| formula | symmetry | method | average DOS within approximately ±0.4 eV of the Fermi level [states/eV per atom] | maximum local spin moment [μB] | magnetocrystalline anisotropy K per atom (K > 0 for an easy axis) [meV atom⁻¹] | uniaxial magnetocrystalline anisotropy constant K_u (positive for easy axis) [MJ/m³] | orbital moment m_orb of the most strongly magnetic element [μB] |
|---|---|---|---|---|---|---|---|
| CrNi | P4/mmm | PBEsol | 1.131 | 0.928 | 0.011 | 0.169 | -0.005 |